[r2SCAN] LiLa3Ge3 [C2/m], (20-1) surface (remark: on (20−1), C next to La, H to Ge and La): CH₄ dissociation barrier relative to the adsorbed molecule at the r2SCAN level = 1.11 eV, kinetic barrier to dissociative adsorption of CH₄ gas with the r2SCAN meta-GGA = 0.925 eV, final-state energy for CH₄ dissociation onto adjacent sites (r2SCAN) = 0.07 eV, ETS(CH₄ dissociation, r²SCAN) = 0.93 eV
[HSE06] ErBi₃O₆ (erbium bismuth oxide) [R3̄] (remark: 4f levels left out): calculated band gap = 3.48 eV
[r2SCAN] KSnTe2 [I4/mcm]: bulk modulus = 20 GPa
[r2SCAN] hexagonal rubidium magnesium fluoride [P6₃/mmc]: total magnetic moment per atom = 0.00 μB/atom
[HSE06] Co(C₅H₃ON₄)(N₃)·H₂O [P2₁/c]: calculated band gap = 3.32 eV
[r2SCAN] TiVC₂ (titanium vanadium carbide) [C2/m], no spin: ΔEf = -0.76 eV atom⁻¹
[r2SCAN] GdZrP (gadolinium zirconium phosphide) [I4/mmm]: density = 7.25 g/cm^3, energy relative to competing phases = 39 meV per atom, cohesive energy = 5.54 eV atom⁻¹, DOS at the Fermi level = 0.49 per eV per atom
[r2SCAN] Zr-Mo-Zn compound Zr₅MoZn₄ [P4/mmm]: ΔEf = -0.27 eV atom⁻¹
[r2SCAN] hexagonal cadmium telluride, C at an interstitial site (Cᵢ): binding energy for single-C insertion = -5.08 eV, volume change on inserting one C atom = -4.6 Å^3, net spin moment change of the simulation cell after inserting one carbon atom = 0.00 μB
[HSE06 with spin-orbit coupling] Cd4BeTe5 [I-4]: Eg (HSE06+SOC) = 1.68 eV, spin-orbit split-off energy ΔSO (HSE06) = 0.952 eV, valence-band-edge spin splitting calculated with HSE06 = 0.000 meV, VBM k-linear spin-splitting strength (HSE06+SOC) = 0.03 eV Å, Rashba contribution to the spin texture at the valence band edge (HSE06) = 0.00 %, HSE06 spin splitting at the conduction band minimum = 0.000 meV
[DD-r2SCANH] sillimanite (Al₂O₅Si): difference between the lowest direct and fundamental band gaps (E_dir − Eg) in DD-r2SCANH = 0.17 eV
[r2SCAN+rVV10] AlAsSZn [Pmn2₁]: modulus of rigidity (G) = 39 GPa, Young's modulus = 101 GPa
[r2SCAN] PbZrO₄ (lead zirconium oxide) [I4₁/a], neutral Zr vacancy defect (VZr), Zr-rich: ΔEf = 14.67 eV
[r2SCAN] Ba-Pt-Au compound BaPtAu [P6̄m2]: density = 10.79 g/cm^3, energy relative to competing phases = 91 meV per atom, cohesive energy = 4.46 eV atom⁻¹, DOS at the Fermi level = 0.37 per eV per atom
[r2SCAN] Th-Sc-Fe compound ThSc₂Fe₉ [R3̄m], (011̄2) facet: surface energy σ = 2.01 J/m²
[r2SCAN] BaCo₂Ge₂ (barium cobalt germanide) [I4/mmm], (001) facet: work function Φ = 1.32 eV
[HSE06, on the structure from r2SCAN+U, of the electrons alone, at long wavelengths] SrNi4O8 [R-3m]: birefringence magnitude = 1.042, refractive index (RI) = 2.414
[r2SCAN] Sm-Zr-Pt compound SmZrPt₆ [P4/mmm], (113) facet: surface energy σ = 1.91 J/m²
[r2SCAN (on a learned potential's structures, which DFT didn't relax again where its forces were small, with any size correction from that potential's own relaxations)] Rb3Nb(O2)4 [I-42m] (remark: here with no correction for the supercell's size): 3D migration barrier of interstitial H = 0.719 eV
[r2SCAN] V-Pt compound V₇Pt [Im3̄m], (411) facet: surface energy σ = 3.05 J/m²
[r2SCAN] Sc-Co-Al compound ScCoAl₅ [P4/mmm], elements: metals: minimum swap energy ΔE_swap over pairs of unlike atoms = 2.75 eV
[r2SCAN] GeO₈Si₃ [Immm]: atomic volume = 8.2 Å^3/atom
[r2SCAN] IrNb₁₅S₃₂ (iridium niobium sulfide) [P1] (remark: the magnetic order is undecided): max. atomic moment = 0.25 μB, magnetization = 0.00 T, abs((N_↑ − N_↓)/(N_↑ + N_↓)) at EF = 0.00 %
[r2SCAN] Mn-Fe-Co compound MnFe₂Co₃ [P4/mmm]: density = 8.27 g/cm^3, energy relative to competing phases = 2 meV per atom, cohesive energy = 4.67 eV atom⁻¹, DOS at the Fermi level = 0.14 per eV per atom